With LDA, we obtain for LiYCu4 intermetallic in F-43m, cubic (-1.5% uniaxial strain along [110]) a calculated bandgap energy of 0.00 eV.
With HSE06@PBE, we obtain for InGaPAs in Pm, monoclinic (+2.4% biaxial strain in the (100) plane, other dimensions held) a calculated bandgap energy of 0.87 eV.
With PBE, we obtain for ordered Hf0.5Ti0.5O2 in P-421m, tetragonal a calculated bandgap energy of 2.23 eV. Experiment gives Hf0.5Ti0.5O2 (orthorhombic, Pbcn) an optical gap of 3.42 eV (film, as deposited, indirect allowed transition, XPS Hf:Ti 0.48:0.52, optical absorption).
With RPBE, we obtain for sodium monoxide in Pn-3m, cubic (on the lattice of Ag2O) a calculated bandgap energy of 0.85 eV.